{"compound": "Ge1 Li2 O5 V1", "space_group": "P4/nmm, #129", "method": "r2SCAN+D3(BJ)", "max. atomic spin moment ms [Bohr magnetons]": 0.775}